| crystal | symmetry | system | functional | remark | electron affinity [eV] |
|---|---|---|---|---|---|
| PtS2 | - | neutral Pt-on-S antisite in a sheet, 36-atom cell | revTPSS | doubtful | 4.37 |
| In5NP3As(11-20) | R3m | film thickness 4.1 Å | HSE06 hybrid DFT | - | 3.45 |
| CaC4O4 | I41/amd | (110) surface, 4.9 Å film | DFT (PBEsol) | - | 3.29 |
| Al2GaB3N6(10-10) | P31m | film thickness 8.6 Å | r2SCAN meta-GGA | - | 2.20 |
| RbKCdO2(110) | I4mm | film thickness 11.3 Å | HLE17 | - | 2.57 |
| alpha-Li2O(110) | - | film thickness 11.3 Å | vdW-DF3-opt1 | - | 1.66 |
| Sc2Ge2Te5 | Cm | (010) surface, 8.8 Å film | DFT (PBEsol) | - | 3.97 |
| ZrTiO4 | P-421m | (100) surface, 7.1 Å film | HSE12 | - | 4.13 |
| InAlSe2(11-20) | R3m | film thickness 3.7 Å | r2SCAN-L | - | 4.65 |
| Pb2HgS2I2(010) | C2/m | film thickness 8.9 Å | DFT (PBEsol) | - | 3.64 |
| InSbS | Cm | atomically thin sheet, thickness 1 layer | DFT (PBEsol) | doubtful | 5.06 |
| MgBrAt | C2/m | atomically thin sheet, thickness 1 layer | HSEsol | - | 2.47 |
| InAl5As6 | C2 | (100) surface, 18.3 Å film | DFT (PBEsol) | - | 4.38 |
| Cs4TeHI | I4mm | (100) surface, 8.5 Å film | WC | - | 1.03 |
| ScBiS3(100) | P2_1/m | film thickness 12.2 Å | DFT (PBEsol) | - | 5.77 |
| NaO2 | Pa-3 | (001) surface, 10.9 Å film | MGGAC | - | 3.42 |
| CuSe2Cl | P2_1/c | atomically thin sheet, 5 layers thick | r2SCAN+D3(BJ) | - | 4.96 |
| CdZn3Se2Te2(11-20) | P3m1 | film thickness 6.3 Å | DFT (PBEsol) | - | 3.64 |
| RbNa2Bi | Fm-3m | (110) surface, 16.9 Å film | HSE06 hybrid DFT | - | 2.60 |
| BaHfSe3(001) | Cmcm | film thickness 10.4 Å | HSE06 hybrid DFT | - | 3.24 |
| KTlI2(11-20) | R-3m | film thickness 9.8 Å | r2SCAN meta-GGA | - | 1.96 |
| InBiO4(010) | Cmmm | film thickness 10.6 Å | DFT (PBEsol) | - | 7.26 |
| Tl2Cu2GeTe4(110) | Fmm2 | film thickness 8.3 Å | HISS | - | 4.14 |
| MnCoO4 | C2/m | atomically thin sheet, 3 layers thick | MGGAC | - | 8.03 |